formula  space group  case  theory  remark  result
gas-phase dissociative ionization e⁻ + InH2(NMe3) → InH2 + NMe3⁺ + 2 e⁻  -  -  r²SCAN-D4//ωB97X-D3(BJ)  not checked against measurements  0 K thermochemical threshold energy 8.26 eV
ordered Ge₀.₂₅Si₀.₇₅  P4̄m2  Ru interstitial defect, atomically ordered alloy  hybrid DFT (HSE06)  a lower state may be missing; this method missed its lab check  highest stable charge state 1 e; lowest stable net charge 0.00 e
clean Ru(0001) surface  -  tetrakis(dimethylamido)hafnium adsorbed on a full inhibitor layer of iodoethane (bound by EtI → C2H4* + I* + ½ H2; 2.5 per nm²), in-plane cell area 1.57 nm², pressure of the gas 10 Pa  transition-state theory on rev-vdW-DF2//r²SCAN+rVV10  not checked against measurements; with estimated vibrations  log₁₀ of the equilibrium fractional surface coverage of the undissociated molecule at 250 °C, reactions excluded -8.3
wurtzite AlN  P63mc  Mg migration by the vacancy mechanism, path: the lowest for long-range travel within one plane, on Al's site, paired with a vacancy of Al, charge -4  DFT (PBEsol)  the pair may not be bound; not checked against measurements  migration energy 2.17 eV
aqueous cleavage of the In-N bond of In(OH)2(H2O)-NHIn(OH)2(H2O) (a cluster model of InN) by H2O2 (keeping its O-O bond)  -  plus 3 explicit H2O, etchant conc. 1 M, route beginning with attachment of the incoming group to the metal  ωB97M-V/SMD//B3LYP-D4  this method missed its lab check; the metal has fewer neighbors than in many solids, so may react far more easily than its film; the metal may hold too few waters; ωB97M-V's barriers on metals are below measured ones; forms with a further bridge, which can be much lower, were left out  ΔG‡(25 °C, largest rise from reactants or any earlier minimum) 67.6 kJ mol⁻¹; log10 of the pseudo-first-order Eyring rate constant per bond in s⁻¹ at 25 °C and 1 mol/L etchant 0.9
a-Si₃N₄ with 4.3 NH₂/nm² and 4.3 NH/nm²  -  reaction N-H* + LaCp3 → N-La(C5H5)2* + CpH (LaCp3 = tris(cyclopentadienyl)lanthanum), in-plane cell area 1.16 nm², pressure of the gas 10 Pa  transition-state theory on optB88-vdW//r²SCAN+rVV10  r2SCAN+rVV10 missed its lab check on sticking probabilities; crowded by its periodic images; its edge-sharing tetrahedra may be unusually reactive; one patch of a glass that a learned potential made; the slab has a lower form  Arrhenius activation energy for reaction from the adsorbed state (250 °C) 0.82 eV; log10 of the surface reaction rate constant relative to the adsorbed state, k in s⁻¹, T = 250 °C 5.4; log10(k_−1/s⁻¹) for the reverse step at 250 °C 9.7; log10 of the reaction probability per impingement at T = 250 °C 0.0
wet-etch step in which OH⁻(aq) breaks the Si-Si bond of SiH₂(OH)-Si(SiH₃)(GeH₃)₂ (cluster model of SiGe)  -  3 extra explicit H2O, [etchant] = 1 M, direct route, no adduct  B3LYP-D4/C-PCM  this method missed its lab check  ΔG at 25 °C from the lower to the upper of the two points defining the ωB97M-V barrier 81.1 kJ mol⁻¹
methylated amorphous SiO₂ with 2.8 × 10¹⁴ Si-CH₃/cm² and 1.4 × 10¹⁴ OH/cm² (SiOCH model)  -  reaction C2H3O2* + H2 → AcOH + H* at a full inhibitor layer of acetic acid (bound by AcOH + OH* → C2H3O2* + H2O; 0.7 per nm²), 1.45 nm² supercell  optB88-vdW//r²SCAN+rVV10  r2SCAN+rVV10 missed its lab check on layers' densities and losses; one patch of a glass that a learned potential made; the slab may have a lower form  transition-state energy relative to the adsorbed state 1.53 eV; E_TS − E(separated reactants) 1.42 eV; reaction energy before product desorption, relative to the separated reactants 0.51 eV; net reaction energy with reactants and products at infinite separation 1.07 eV; energy required to desorb the gaseous product 0.56 eV